{"formula": "Mn2Zr(0001) slab", "sg": "P63/mmc", "xc": "r²SCAN", "work function Φ [eV]": 3.25}